Computed values

With r²SCAN, we obtain for ZrCu4Ag (space group F-43m) a shear modulus G of 69 GPa and a modulus of elasticity in tension of 180 GPa.
With r²SCAN, we obtain for Sc3IrO7 (space group Pm) a shear modulus G of 76 GPa and a modulus of elasticity in tension of 198 GPa.
With r²SCAN, we obtain for Hf3Co8Ga (space group R3m) a shear modulus G of 57 GPa and a modulus of elasticity in tension of 154 GPa.
With r2SCAN+rVV10, we obtain for BaAs2Se4 (space group P21/c) a shear modulus G of 15 GPa and a modulus of elasticity in tension of 39 GPa.
With r²SCAN, we obtain for Y2MgS4 (space group Pnma) a shear modulus G of 28 GPa and a modulus of elasticity in tension of 74 GPa.
With r²SCAN, we obtain for NbIr2 (space group I41/amd) a shear modulus G of 147 GPa and a modulus of elasticity in tension of 381 GPa.
With r²SCAN, we obtain for Pr2HoSi2 (space group P4/mbm) a shear modulus G of 49 GPa and a modulus of elasticity in tension of 120 GPa.
With r²SCAN, we obtain for Ti2GeN (space group P63/mmc) a shear modulus G of 93 GPa and a modulus of elasticity in tension of 239 GPa.
Calculations on ordered Sr0.5Ca0.5Cd2 (space group Imm2) with r²SCAN yield a shear modulus G of 17 GPa and a modulus of elasticity in tension of 43 GPa.
Calculations on C2O3F2 (space group P212121) with r2SCAN+rVV10 yield a shear modulus G of 4 GPa and a modulus of elasticity in tension of 12 GPa.
With r²SCAN, we obtain for Nb3Al2N (space group P4132) a shear modulus G of 123 GPa and a modulus of elasticity in tension of 309 GPa.
With r²SCAN, we obtain for Sr3PbNiO6 (space group R-3c) a shear modulus G of 60 GPa and a modulus of elasticity in tension of 153 GPa.
Calculations on Sr8ZnMn3Ge8O4S24 (space group I-4) with r²SCAN yield a shear modulus G of 21 GPa and a modulus of elasticity in tension of 56 GPa.
Calculations on LiAu3Ga3 (space group R-3) with r²SCAN yield a shear modulus G of 30 GPa and a modulus of elasticity in tension of 80 GPa.
With r²SCAN, we obtain for 2H delafossite copper(I) gallium oxide a shear modulus G of 67 GPa and a modulus of elasticity in tension of 177 GPa.
With r²SCAN, we obtain for Ba24Zr5WO36 (space group P-3) a shear modulus G of 33 GPa and a modulus of elasticity in tension of 88 GPa.